Calculated properties

Task: estimate the ensemble Monte Carlo (on r2SCAN's valleys corrected by HSE06) result for InGaP2 (P-4m2) (bands: hse06, direction: fastest, kelvin: 600, field: 100, length: 50).
Answer: electron mobility parallel to the electric field at 600 K (Monte Carlo) 1100 cm²/Vs